Calculated properties

At the r2SCAN level, Mg substituting for Mn (site 1 of 2) in Mn2FeCoN4 [I-4] (1 in 8) shows a lattice constant a of 4.246 Å, a lattice constant c of 8.448 Å, a mean distance from the doped site to its 4 nearest neighbours of 2.004 Å and a change in volume per atom of 1.555 %.

At the TM level, a (101)-oriented surface of PdAuAl4 [No. 123] (slab thickness = 13.7 Å) shows a density of states within about 0.2 eV of the Fermi level of 0.437 states/eV per atom.

At the r²SCAN+rVV10 level, a (010)-oriented surface of Cd4HgS4Se [No. 8] (slab thickness = 8.3 Å) shows an ionization energy of 6.11 eV.

According to HISS, a neutral In antisite on the Ru site in LaRuIn5 [No. 123] (28-atom supercell) has a density of states within about 0.4 eV of the Fermi level of 0.325 states/eV per atom.

At the vdW-DF3-opt2 level, W3S5Te [No. 8] shows a calculated band gap of 0.88 eV.

At the r2SCAN level, a (001)-oriented surface of AuSnSb [No. 61] (slab thickness = 19.7 Å) shows a density of states within about 0.2 eV of the Fermi level of 0.347 states/eV per atom.

At the PBEsol level, a (10-11) film of LaZn2As2 (about 10 Å thick (on the ordered crystal's own axes)) shows a calculated band gap of 0.00 eV.

At the HSE06 level, a (10-11)-oriented surface of MgSnP [No. 166] (slab thickness = 7.6 Å) (remark: doubtful: it includes the strain energy of another functional's geometry) shows a surface energy of 0.66 J/m².